First-principles data

Crystal & Symmetry & System & Method & Remark & Result \\
\hline
(-111)-oriented monoclinic HfO2 after surface hydroxylation (2.3 × 10¹⁴ terminal and 2.3 × 10¹⁴ bridging OH groups/cm²) & - & C atom (in C6H16HfN2; bonded to 2 H, N and C; C-N 1.49 Å, C-C 1.53 Å) of the adsorbed product of the step O-H* + O-Hf(NEtMe)3* → (O)2Hf(NEtMe)2* + HNEtMe (earlier: Hf(NEtMe)4 binds at O-H and loses NEtMe as HNEtMe), θ = 0.76 nm⁻² & r²SCAN ΔSCF on r²SCAN+rVV10 geometries & its lab check passed, but had no case like this; the product may have lower forms & core-level C 1s binding energy (from the vacuum level of the adsorbate-free surface, calibrated to one measured line) 289.91 eV \\
polar orthorhombic Hf0.5Zr0.5O2 with Ce substituting for 6.25% of the cations & - & (001) thin film under +1% epitaxial strain, equal biaxial, one Hf15Zr15Ce2O64 SQS supercell, single-domain, Cartesian 1 along the longest lattice vector of the polar cell, 3 along +P with fluorite as the zero of polarization & r²SCAN+rVV10 & not checked against measurements & elastic constant C11 327 GPa; elastic constant C22 383 GPa; elastic constant C33 365 GPa; elastic constant C23 122 GPa; elastic constant C13 97 GPa; elastic constant C12 120 GPa \\
Si0.5Ge0.5(100)-(2×1), with one H on each dimer atom & - & etch step (*Ge)2(*SiH)GeH + H2O(g) → (*Ge)(*SiH)GeH(OH) + *GeH (H2O breaking the Ge-Ge back bond), 1.22 nm² cell & RPBE//r²SCAN+rVV10 & r2SCAN+rVV10 missed its lab check on barriers; one random arrangement of the alloy & activation barrier (from the adsorbed state) 1.67 eV; transition-state energy (relative to the separated reactants) 1.77 eV; reverse barrier 0.74 eV; overall barrier (largest rise from any state to a later one) 1.77 eV \\
HNMe2 adsorbed on Ru(0001), with a quarter layer of O in hcp hollows (2×2) & - & coverage 0.99 per nm², intact & vdW-DF2 & - & shortest bond from adsorbate N to surface Ru 2.43 Å \\
c-In2O3 & - & pair made of N incorporated on the O sublattice and Al incorporated on the In sublattice, most stable geometry for each charge state & DD-r²SCAN & not checked against measurements & relaxation volume (charge 0) -9.0 Å³ \\
alpha-quartz SiO2 & P3221 & F on O's site next to Sn on Si's site, charge 0, spin 1/2, about C1 symmetry, nucleus: Si with 4 O at 1.59 to 1.62 Å, 3.31 Å from the atom with the most spin & PBEsol on HSE06 geometries & - & net spin on the atom (in its Voronoi cell) 0.006 electrons \\
fcc Ag Σ5(310)[001] symmetric tilt grain boundary with substitutional Ga & - & boundary decorated with one Ga atom per 0.27 nm², elongated along its normal at 0 K with the cross-section held fixed, bicrystal cell of 40 sites, smallest width 4.1 Å, interboundary distance 13 Å & DFT-r2SCAN & not checked against measurements; too small to tell from the scatter between runs & change in the ideal tensile strength from the clean boundary's 5.2 % \\
Ti-doped wurtzite GaN with Ti on 12.5% of cation sites and charge-compensating vacancies on 4.17% of cation sites & - & zero stress, single Ga40Ti6N48 SQS, homogeneous polarization switching via the nonpolar h-BN-like phase & DFT-r2SCAN & the same calculation in r2SCAN+rVV10 missed its lab check; real films switch at far lower fields & intrinsic coercive field from the path's steepest slope (forward) 31.2 MV/cm; intrinsic coercive field from the path's steepest slope (backward) 28.3 MV/cm \\